{"formula": "PdIn2GeTe5", "sg": "P63/mmc", "xc": "r2SCAN+rVV10", "remark": "the magnetic order is undecided", "largest atomic moment [μB]": 0.17, "magnetisation [T]": 0.02, "size of the spin polarisation at Fermi level [%]": 12}
{"formula": "La2Rh3C2", "sg": "P2/m", "xc": "r²SCAN", "formation energy [eV/atom]": -0.42}
{"formula": "Mg6Ti8N7", "sg": "R-3m", "xc": "r²SCAN", "shear strain at the peak stress [%]": 5, "ideal shear strength of the (001) planes along a [GPa]": 2.2}
{"formula": "Sc2(CN2)3", "sg": "R-3c", "xc": "diffusion Monte Carlo on cohesion (with LDA's fixed nodes)", "cohesive energy by diffusion Monte Carlo [eV per atom]": 6.22}
{"formula": "In2BiSe", "sg": "P4mm", "case": "no spin", "xc": "r2SCAN+rVV10", "theoretical band gap [eV]": 0.00}
{"formula": "LaRuSiO5", "sg": "R-3m", "xc": "r²SCAN", "density [g/cm³]": 6.10, "energy above competing phases [meV/atom]": 281, "cohesive energy [eV/atom]": 6.09, "states at Fermi level [per eV per atom]": 0.18}
{"formula": "Mn2AlO2F3", "sg": "Cm", "xc": "r2SCAN+U", "largest atomic moment [μB]": 4.22, "magnetisation [T]": 0.00, "lead of parallel spins over the best other order [meV per magnetic atom]": -29}
{"formula": "InIrO", "sg": "P21/c", "xc": "r²SCAN", "formation energy [eV/atom]": -0.98}
{"formula": "HgZn3Se3S", "sg": "R3m", "xc": "HSE", "theoretical band gap [eV]": 1.73}
{"formula": "NiTi2NbN5", "sg": "P-6m2", "xc": "r²SCAN", "volume [Å³/atom]": 11.1}
{"formula": "ZrO2", "sg": "P21/m", "xc": "r2SCAN+rVV10", "net magnetic moment [μB/atom]": 0.00}
{"formula": "Ba2V5SbAs4", "sg": "I4/m", "xc": "r²SCAN", "shear modulus [GPa]": 25, "Young's modulus [GPa]": 63}